Formula & Symmetry & System & Theory & Remark & Result \\
\hline
rutile germanium dioxide & - & $\mathrm{Au_{Ge}}$ defect, charge -1, spin 1, about D2h symmetry, nucleus: O with 2 Ge at 1.81 Å and 1 Au at 2.07 Å, 2.07 Å from the atom with the most spin, mean of 2 alike & HSE & - & oxygen-17 hyperfine interaction tensor eigenvalue closest to zero -61.2 MHz; intermediate-magnitude principal value of the ¹⁷O hyperfine tensor -61.6 MHz; ¹⁷O principal hyperfine coupling constant (largest in magnitude) -92.1 MHz; core spin-polarisation contribution to A$_{iso}$(¹⁷O) 7.27 MHz \\
cubic cadmium telluride (CdTe) & No. 216 & strained along the (100) plane normal, no lateral cell relaxation & r²SCAN & past the first instability in r2SCAN & true stress at 45% elongation 11.8 GPa; true stress at 48% elongation 11.8 GPa; true stress at 51% elongation 11.8 GPa; true stress at 54% elongation 11.7 GPa; true stress at 57% elongation 11.6 GPa \\
Mo thermal ALD on Mo(110) with Mo(C$_6$H$_6$)$_2$ as the precursor and H$_2$O as the co-reactant & - & doses: 10 Pa for 2 s then 100 Pa for 10 s, with 5 s purges & a mean-field microkinetic model on RPBE//rev-vdW-DF2 (worse than guessing on published processes) & this model missed its lab check; the model has no sink for the precursor's carbon, so any that stays limits growth; saturation is unsure, as dense layers rebuild the surface; no growth of Mo, with solid Mo2C favoured; that may be false, as this functional puts deposition too far uphill; the precursor alone deposits more if its residues can form a compound; a gap in growth may be false, as a full layer can jam in the model & net Mo loading per cycle at T = 300 °C 0.00 atoms/nm² \\
an extra Pt atom in amorphous W39Si23N38 & - & relaxed from the largest voids, mean over sites & r²SCAN & a learned potential made the glass & Q$_B$(Pt), relaxed site -0.76 e; atoms-in-molecules (AIM) volume of Pt at its stable site 21.1 Å³; Pt magnetic moment at the energy minimum 0 μB; relaxed NN distance around Pt 2.17 Å \\
bixbyite indium oxide & No. 206 & $\mathrm{Hg_{In}}$ defect, 6-fold O-coordinated In site, mean distance 2.19 Å, total magnetic moment 1 μB for q = 0 and 0 μB for q = -1 & r²SCAN & such energies were too low in their lab check & vertical absorption energy for exciting an electron from the defect at charge -1 to the conduction band 1.21 eV \\
zinc-blende gallium arsenide & - & ($\mathrm{N_{As}}$ + $\mathrm{V_{As}}$) complex, total magnetic moment 0 μB for q = +3 and 1 μB for q = +2 & DD-r²SCAN & one charge is never the lowest (negative U); other motions may carry the capture; such barriers missed their lab check, and real ones can be far lower & Marcus barrier for electron capture in charge state +3 0.34 eV \\
Al diffusion along the coincidence interface of Cu(111) with two sheets of graphene & - & 12:13 surface unit cell match, twist angle 16.1°, graphene strain -1.5% and -1.5% & RPBE+D4 & the same calculation in r2SCAN missed its lab check; an idealized interface; its electronic state is unsure; its dispersion energy is unsure & E$_m$(Al_i) along [$\bar{1}$01], interstitial or interstitialcy 0.96 eV; E$_m$(Al_i) along [1$\bar{2}$1], interstitial or interstitialcy 0.96 eV \\
rutile tin dioxide & No. 136 & $\mathrm{Ru_{Sn}}$ defect, q = 0, S = 1, near-D2h (mmm) point group & DD-PBE0 on HSE06 geometries & - & summed spin population Σρ(O) 0.43 electrons; summed spin population Σρ(Ru) 1.56 electrons; summed spin population Σρ(Sn) 0.00 electrons \\
dicobalt hexacarbonyl tert-butylacetylene adsorbed on GaN(0001), with OH on three in four of the top Ga atoms and H2O on the rest & - & 0.95 intact molecules per nm² & RPBE-D3//r²SCAN+rVV10 & not checked against measurements; the slab has an unscreened polarization field; the surface is metastable, as it has a lower form & adsorbate binding energy E$_b$ (more negative = stronger binding) -0.82 eV \\
(111) face of bare rhodium & - & ordered monolayer of the sulfonic acid C4H10O3S (R-SO3H → RSO3* + ½ H2, R = butyl), surface density 3.22 molecules per nm², 1 in each cell & rev-vdW-DF2 & this kind of calculation missed its lab check & z$_{max}$(molecules) − z$_{max}$(uncoated surface), excluding H atoms 5.4 Å \\
amorphous In-Ga-Zn oxide (In:Ga:Zn = 3:1:2) & - & O atom (bonded to 3 In and 1 Ga; 3.08 Å from the defect) at an O vacancy holding two H (charge +2; as one H on metal and a hydroxyl; the missing O was bonded to 1 In and 2 Zn; nearest metals Zn at 1.9 Å, Zn at 2.0 Å, In at 2.1 Å, In at 3.3 Å and Ga at 3.4 Å) & LAK on r²SCAN geometries & such values missed their lab check; a learned potential made the glass & C_Q(¹⁷O) 3.26 MHz \\
InGaZnO4 (R3m) with Pb on 6.25% of the Ga sites (7.7×10²⁰ cm⁻³) & - & crystal with Ga and Zn in separate layers, periodic array of neutral dopants, at the undoped r2SCAN lattice, no spin-orbit coupling & TASK on r²SCAN geometries & not checked against measurements & calculated mean energy of the minority-spin Pb s level in the gap (above the valence band edge) 2.20 eV; calculated bottom of the minority-spin Pb s level in the gap (above the valence band edge) 1.95 eV; calculated top of the minority-spin Pb s level in the gap (above the valence band edge) 2.25 eV; filling of the minority-spin Pb s level in the gap 0.0 %; share on Pb of the minority-spin Pb s level in the gap 34 % \\
TaB2 & P6/mmm & Ti on Ta's site & r²SCAN & - & QTAIM atomic charge q(Ti) 1.49 e; local magnetic moment on Ti 0 μB; relaxation volume ΔV$_{rel}$ -1.7 Å³; nearest Ti–B separation 2.41 Å; nearest Ti–Ta separation 3.09 Å \\
an O vacancy with added H near the interface of amorphous ZrO2 on amorphous SiO2 & - & 0.3 Å into the amorphous ZrO2 from interface 1 & r²SCAN & one site in one model; shallow levels aren't counted; the passivant doesn't stay bonded at the defect; includes a wider rearrangement of the stack; its depth differs with its charge & equilibrium trap charge state with E$_F$ at E$_v$ of a-ZrO$_2$ 3 e; stable charge state at the CBM of amorphous ZrO$_2$ -1 e \\
A-lanthanum oxide & - & ($\mathrm{Zr_{La}}$ + $\mathrm{O_{i}}$) complex, charge +2, spin 1/2, about C1 symmetry, nucleus: O with 1 O at 1.33 Å and 4 La at 2.60 to 2.82 Å, 1.33 Å from the atom with the most spin & HSE & - & isotropic part of the ¹⁷O hyperfine tensor -31.7 MHz; anisotropic part b of the ¹⁷O hyperfine interaction (A∥ = a$_{iso}$ + 2b) -61.7 MHz; ¹⁷O NQCC -15.5 MHz; nuclear quadrupole coupling asymmetry η 0.81; Voronoi atomic spin population ρ 0.338 electrons; atomic s spin population ρ$_s$ (PAW sphere) 0.006 electrons \\
reaction Al(iPr-amd)(CH3)* → Al(iPr-amd)* + CH3* on Al/Cu-terminated θ-CuAl2(101) & - & iPr-amd: N,N'-diisopropylacetamidinate & rev-vdW-DF2 & this method puts whole depositions too far uphill & reaction energy with each species adsorbed separately 0.34 eV \\